{"formula": "Mg2LaAg", "sg": "F-43m", "case": "neutral Ag vacancy, 64-atom cell, from the pure elements", "xc": "DFT-PBEsol", "formation energy E_f [eV]": 1.53}
{"formula": "GaAl4B3N8", "sg": "Cm", "case": "neutral Al vacancy (site 3 of 4), 48-atom cell, from the pure elements", "xc": "PET-OMat-S (machine-learned potential)", "formation energy E_f [eV]": 8.23}
{"formula": "Pd14CuBi", "sg": "#38", "case": "neutral copper-on-palladium antisite defect (Cu_Pd) (site 1 of 7), 32-atom cell, from the pure elements", "xc": "MACE-MPA-0 (machine-learned potential)", "formation energy E_f [eV]": -0.14}
{"formula": "Cd2OS", "sg": "P3m1", "case": "neutral O vacancy, 36-atom cell, from the pure elements", "xc": "SevenNet-l3i5 (machine-learned potential)", "formation energy E_f [eV]": 2.51}
{"formula": "Pt7Ge", "sg": "#225", "case": "neutral germanium vacancy (V_Ge), 32-atom cell, Pt-rich", "xc": "r²SCAN+rVV10", "formation energy E_f [eV]": 0.42}
{"formula": "Sc3Si5", "sg": "#157", "case": "neutral silicon vacancy (V_Si) (3-fold site), 24-atom cell, Sc-rich", "xc": "vdW-DF-C09", "remark": "doubtful: it includes the strain energy of another functional's geometry", "formation energy E_f [eV]": 0.00}
{"formula": "HfTa5W6", "sg": "#12", "case": "neutral nitrogen interstitial (N_i), 24-atom cell, from the pure elements", "xc": "MS-PBEl", "remark": "doubtful: it includes the strain energy of another functional's geometry", "formation energy E_f [eV]": -1.69}
{"formula": "Y3ScO6", "sg": "Cmc21", "case": "neutral Sc-on-Y antisite (6-fold site), 40-atom cell, from the pure elements", "xc": "DFT (r2SCAN)", "formation energy E_f [eV]": 0.33}
{"formula": "K3Nb2BiO9", "sg": "#164", "case": "neutral potassium vacancy (V_K) (site 2 of 2), 30-atom cell, from the pure elements", "xc": "SCAN+rVV10", "remark": "doubtful: it includes the strain energy of another functional's geometry", "formation energy E_f [eV]": 5.26}
{"formula": "NiAg2Cu4", "sg": "#107", "case": "neutral nickel vacancy (V_Ni), 35-atom cell, from the pure elements", "xc": "hybrid DFT (HSE06)", "remark": "doubtful: it includes the strain energy of another functional's geometry", "formation energy E_f [eV]": 0.37}
{"formula": "Sr3VSi2O8", "sg": "#164", "case": "neutral strontium vacancy (Vac_Sr) (23-fold site), 42-atom cell, from the pure elements", "xc": "r²SCAN+D3(BJ)", "remark": "doubtful: it includes the strain energy of another functional's geometry", "formation energy E_f [eV]": 3.78}
{"formula": "ordered GaP0.875As0.125", "sg": "#1", "case": "neutral arsenic-on-phosphorus antisite defect (As_P) (site 4 of 7), 32-atom cell, from the pure elements", "xc": "DFT (LDA)", "remark": "doubtful: it includes the strain energy of another functional's geometry", "formation energy E_f [eV]": 0.15}